DFT results

We ran HSEsol on trigonal SiGe$_{3}$ (space group P3m1) (-1.5% biaxial strain in the (0001) plane) and found that its calculated E$_{g}$ is 0.6 eV.

We ran r²SCAN-L on La2Rh4IrAs3 (space group P-4m2) and found that its calculated E$_{g}$ is 0.0 eV.